Computed values

When Fe$_{3}$Ni$_{2}$ in P4/mmm is calculated with r2SCAN with spin–orbit coupling, the magneto-crystalline anisotropy energy density K$_{MCA}$ is 0.098 MJ/m³, the MAE is 0.0070 meV per magnetic atom, the anisotropy field B$_{a}$ is 0.12 T, the magnetic hardness parameter κ is 0.18 and the theoretical limit of the magnetic energy product (BH)_max is 185 kJ/m³. As measured, Ni0.4Fe0.6 (alloy, Fm-3m) has a magnetic anisotropy constant of 0.001 MJ/m³ (single crystal, 298 K, nominal composition).
When a lanthanum dopant on a barium site in pseudowollastonite-type BaGeO$_{3}$ (site 8f at 0.09 0.24 0.5, in the growth that favours it most) is calculated with r2SCAN with HSE06 band edges, the formation energy at the VBM for charge state +1 is -3.07 eV and the formation energy at the VBM for charge state -1 is 6.08 eV.